MACE-MPA-0 (machine-learned potential) gives Ag3Al2Cu3Ni2 [Pm] an average volume per atom of 14.3 A^3/atom.
PET-OMat-S (machine-learned potential) predicts that Ca2Fe2N3 [C2/m] (-1.6% uniaxial strain along [010]) has an average volume per atom of 12.6 A^3/atom.
rev-vdW-DF2 predicts that Bi7SbSe12 [Pm] has an average volume per atom of 28.2 A^3/atom.
r2SCAN meta-GGA predicts that NaAuTe2 [C2/m] has an average volume per atom of 31.7 A^3/atom.
MACE-MPA-0 (machine-learned potential) predicts that AuYZn4 [F-43m] has an average volume per atom of 17.5 A^3/atom.
MACE-MPA-0 (machine-learned potential) gives Fe5Si [P-62m] an average volume per atom of 11.4 A^3/atom.
r2SCAN meta-GGA predicts that Ir3Y2Zr [P4/mmm] ((001)-plane biaxial strain: +1%) has an average volume per atom of 19.5 A^3/atom.
DFT (PBEsol) gives H6InGaN2F6 [Cm] an average volume per atom of 9.9 A^3/atom.